At the EV93 level, tetragonal KMgBN2 (I-4m2, #119) shows a calculated energy band gap of 1.53 eV.